Simulation summary

| Compound | Symmetry | System | Method | Remark | Result |
|---|---|---|---|---|---|
| Fe5Ni3 | Cmmm | - | r²SCAN | - | elongation of the equilibrium shape 1.01; flatness of the equilibrium shape 1.01; share of the equilibrium shape on its main form of face 36 %; mean surface energy of the equilibrium shape 2.44 J/m²; formation energy of a 5 nm particle 0.169 eV per atom; sphericity of the equilibrium shape 0.96 |
| BaAu2SiSe4 | C2221 | - | r2SCAN+rVV10 | - | net moment 0.00 μB per atom |
| K3Ta(O2)4 | I-42m | - | HSE | with a line 80% as strong at 531 cm⁻¹ | strongest infrared line in HSE06 431 cm⁻¹ |
| Nd2As4O9 | P-1 | - | the study of doping limits (r2SCAN, against HSE06's band edges) | - | n-type doping limit below the conduction-band bottom 1.54 eV |
| TiHf2C2 | C2/m | - | r2SCAN+rVV10 | - | energy of formation -0.89 eV per atom |
| Mo2CeNaO8 | I-4 | - | r2SCAN+U | - | density 4.93 g/cm³; energy above competing phases -27 meV/atom |
| Be8RuMg7Si16P32 | P1 | - | r²SCAN | - | volume 18.6 Å³ per atom |
| Bi3AsTe6 | R3m | - | r2SCAN, over all directions | - | mean electron mass 0.31 electron masses |
| Li2Pb2S3 | C2/m | (20-1) surface | r2SCAN+rVV10 | - | surface energy 0.34 J/m² |
| Zn2PN3 | Cmc21 | - | HSE | - | net moment 0.00 μB per atom |
| CdCsP | P6_3/mmc | - | r²SCAN | - | calculated band gap 0.68 eV |
| BiBa4S2 | Cmcm | - | LDA | - | largest atomic moment 0.04 μB; magnetisation 0.02 T; size of the spin polarisation at Fermi level 8 % |
| Fe2TmB2 | I4/mmm | (001) face | RPBE | - | adsorption energy of H by RPBE -0.71 eV |
| Nb3O2Te4 | C2/m | - | r2SCAN+rVV10 | - | energy of formation -1.19 eV per atom |
| Ru16CuBa7O48 | Cm | - | r2SCAN+U | the magnetic order is undecided | largest atomic moment 1.57 μB; magnetisation 0.01 T |
| BaNiTeO6 | P312 | - | r2SCAN+U | - | static permittivity 10.5 |